Computed values

Calculations on Al<sub>3</sub>Cu<sub>4</sub> (I4/mmm) (uniaxial strain ∥ [001]: -1%) with EAM (force field) yield a V/N of 13.6 Å3/atom.

Calculations on C6H5I2N (P212121) with PBEsol+D3 yield an effective mass of electrons of 1.71 m0.

Calculations on C<sub>2</sub>H<sub>2</sub>N<sub>2</sub>O (Pnma) with DFT-LDA yield a hole eff. mass (directional harmonic avg.) of 3.819 m0.

With LAK, we obtain for BaMg<sub>2</sub>LaFe (P4/mmm) (-2% equibiaxial strain in (001)) an electronic density of states near the Fermi level (within about 0.2 eV) of 0.781 states/eV per atom.

With r²SCAN, we obtain for CdWN<sub>2</sub> (P6<sub>3</sub>/mmc) (fixed ZnWN<sub>2</sub> cell) an effective mass of electrons of 0.58 m0.

Calculations on La<sub>2</sub>Mn<sub>2</sub>Al<sub>2</sub>C (C2/m) with r²SCAN yield an electronic density of states near the Fermi level (within about 0.2 eV) of 0.611 states/eV per atom, a near-E<sub>F</sub> spin polarization of 29.62 % and a highest spin moment of any atom of 3.467 Bohr magnetons.

With HSE, we obtain for Fe2P-type Pt<sub>2</sub>Ge a bulk modulus of 210 GPa.

Calculations on C<sub>16</sub>H<sub>4</sub>Cl<sub>4</sub>N<sub>4</sub> (P-1) with DFT-LDA (remark: doubtful) yield an effective mass of electrons of 3.50 m0.